{"formula": "underdense amorphous InGaZnO4 of density 4.75 g/cm³", "case": "Ga atom (with a share of the trapped electrons; neighbours O at 1.80 and 1.93 Å; nearest metal In at 2.66 Å; 1.65 Å from the defect) at an O vacancy holding one H (charge -1; as H on metal; the missing O was bonded to 1 In and 2 Ga; nearest metals Ga at 1.6 Å, Ga at 1.8 Å, In at 2.3 Å, Zn at 3.2 Å and Zn at 3.2 Å)", "xc": "r2SCAN meta-GGA", "remark": "such values missed their lab check; a learned potential made the glass; metals trap two of the electrons, and in HSE06 such forms are almost never as stable as charge +1", "quadrupole coupling C_Q of ⁷¹Ga [MHz]": 51.7, "field-gradient asymmetry η": 0.70}